Crystal	Symmetry	Case	Theory	Remark	Mean electron effective mass [electron masses]
Bi2TeSe2	C2/m	two-dimensional crystal, 1L nanosheet	PBE+D3(BJ)	-	0.11
In4Al3GaS3Se5	Pm	-	DFT-LDA	-	0.43
β-ZrNCl	-	-	DFT-LDA	-	0.87
Mg2Zn5CdO8	P1	-	r2SCAN meta-GGA	-	0.24
Zr2SnPtS8	C2/m	two-dimensional crystal, N = 2 layers	DFT-LDA	doubtful	0.61
In2PAs	I-42d	-	PBE+D3(BJ)	-	0.02
MgCdB4H16	Cmm2	-	DFT (PBEsol)	-	0.55
YSc3Si6N8O6	Cm	-	DFT (PBEsol)	-	1.01
Hf3Ge2SiN8	C2/m	-	DFT (PBEsol)	-	0.48
CdZnAl2Ga2O8	C2/m	-	DFT (PBE)	-	0.26
CdHgZnS3	P3m1	-	DFT (PBE)	-	0.08
Sn2Ge2Te3Se	Cm	-	r2SCAN meta-GGA	doubtful	0.24
SnGeS2	Pmc21	sheet, 3 layers	rev-vdW-DF2	-	0.64
Cd3Ga2GeO8	Cm	-	PBE+D3(BJ)	-	0.13
zabuyelite (Li2CO3)	C2/c	-	DFT (PBE)	-	1.86
CdMg2ZnO4	Amm2	-	DFT (PBEsol)	-	0.25